When BiBr6Li3 (C2) is calculated with r2SCAN meta-GGA, the shear modulus is 10 GPa and the Young's modulus of elasticity is 24 GPa.
When ScMnGe (P-62m) is calculated with r2SCAN meta-GGA, the shear modulus is 65 GPa and the Young's modulus of elasticity is 158 GPa.
When Al7La2 (P-3m1) is calculated with r2SCAN meta-GGA, the shear modulus is 48 GPa and the Young's modulus of elasticity is 117 GPa.
We ran r2SCAN meta-GGA on AuPd2 (I4/mmm) and found that its shear modulus is 39 GPa and its Young's modulus of elasticity is 108 GPa.
We ran r2SCAN meta-GGA on SbSc3Se2 (R-3m) and found that its shear modulus is 48 GPa and its Young's modulus of elasticity is 120 GPa.
When Ni5Ge2 (P63cm) is calculated with DFT (PBEsol), the shear modulus is 52 GPa and the Young's modulus of elasticity is 143 GPa.
When Y5Ge3 (P63/mcm) is calculated with r²SCAN+rVV10, the shear modulus is 57 GPa and the Young's modulus of elasticity is 137 GPa.
We ran r2SCAN meta-GGA on N8Y3Zr4 (C2/m) and found that its shear modulus is 140 GPa and its Young's modulus of elasticity is 339 GPa.
When GeMn2Pt5 (Pbam) is calculated with r2SCAN meta-GGA, the shear modulus is 71 GPa and the Young's modulus of elasticity is 192 GPa.
When Cd2Sn2SbP3 (C2) is calculated with r²SCAN+rVV10, the shear modulus is 27 GPa and the Young's modulus of elasticity is 71 GPa.
When Sr3Ga3Ge2SbO14 (P321) is calculated with r2SCAN meta-GGA, the shear modulus is 47 GPa and the Young's modulus of elasticity is 122 GPa.
When HgLaMg (P-62m) is calculated with r²SCAN+rVV10, the shear modulus is 23 GPa and the Young's modulus of elasticity is 61 GPa.
When Au2O3 (Fdd2) is calculated with r2SCAN meta-GGA, the shear modulus is 45 GPa and the Young's modulus of elasticity is 119 GPa.
When ordered InSb0.75As0.25 (I-42m) is calculated with r²SCAN+rVV10, the shear modulus is 24 GPa and the Young's modulus of elasticity is 61 GPa.
When half-Heusler PtSnTi is calculated with r²SCAN+rVV10, the shear modulus is 64 GPa and the Young's modulus of elasticity is 169 GPa.
When GeKS4Y (P2_1) is calculated with r2SCAN meta-GGA, the shear modulus is 16 GPa and the Young's modulus of elasticity is 39 GPa.
We ran r2SCAN meta-GGA on FeGa5U (P4/mmm) and found that its shear modulus is 65 GPa and its Young's modulus of elasticity is 159 GPa.
We ran r2SCAN meta-GGA on Bi16S48Sc15Zr (R3) and found that its shear modulus is 23 GPa and its Young's modulus of elasticity is 62 GPa.
We ran r2SCAN meta-GGA on FeZn6 (C2/m) and found that its shear modulus is 30 GPa and its Young's modulus of elasticity is 82 GPa.
When CaRhTeO6 (P312) is calculated with r²SCAN+rVV10, the shear modulus is 57 GPa and the Young's modulus of elasticity is 146 GPa.
When AlSbTeZn (R3m) is calculated with r2SCAN meta-GGA, the shear modulus is 29 GPa and the Young's modulus of elasticity is 73 GPa.
When Mg2P6Pd21 (Fm-3m) is calculated with r2SCAN meta-GGA, the shear modulus is 44 GPa and the Young's modulus of elasticity is 121 GPa.
When Ta3S2 (Aem2) is calculated with r²SCAN+rVV10, the shear modulus is 79 GPa and the Young's modulus of elasticity is 199 GPa.
We ran r2SCAN meta-GGA on Li2NbO3 (Immm) and found that its shear modulus is 101 GPa and its Young's modulus of elasticity is 247 GPa.